Simulation summary

lead fluoride sulfate (Pb$_{2}$(SO$_{4}$)F$_{2}$) (C2/c), (31$\bar{1}$)-oriented surface, top layer PbO$_{3}$F, then S by r2SCAN -> γ$_{surf}$ 0.3 J/m2
double perovskite La$_{2}$LiSbO$_{6}$ (010), top layer O, then O and La by r2SCAN -> γ$_{surf}$ 1.2 J/m2
NbCrGe (niobium chromium germanide) (P$\bar{6}$2m), (10$\bar{1}$0)-oriented surface, top layer Nb, then Ge by r2SCAN -> γ$_{surf}$ 2.4 J/m2
K$_{2}$SrNb$_{6}$Cl$_{18}$ (potassium strontium niobium chloride) (R$\bar{3}$), (01$\bar{1}$2)-oriented surface, top layer Cl, then K, 2 Cl and Nb by r2SCAN -> γ$_{surf}$ 0.2 J/m2
Mg3Nb2O8 (Cmce), (010) surface, ending in half a plane of MgO2 over 2 O by r2SCAN -> γ$_{surf}$ 1.4 J/m2
primitive tetragonal Rh$_{4}$YB$_{4}$ (100), top layer B, then a half-occupied layer of Rh and YRh$_{2}$B$_{2}$ by r2SCAN -> γ$_{surf}$ 2.3 J/m2
Ca$_{3}$GeN$_{3}$ (01$\bar{1}$2) (R$\bar{3}$), top layer Ca, then N by r2SCAN -> γ$_{surf}$ 1.0 J/m2
cupric sulfate (CuSO$_{4}$) (Pnma), (010)-oriented surface, top layer a half-occupied layer of O, then a half-occupied layer of SO$_{2}$, a half-occupied layer of O and Cu by r2SCAN -> γ$_{surf}$ 0.6 J/m2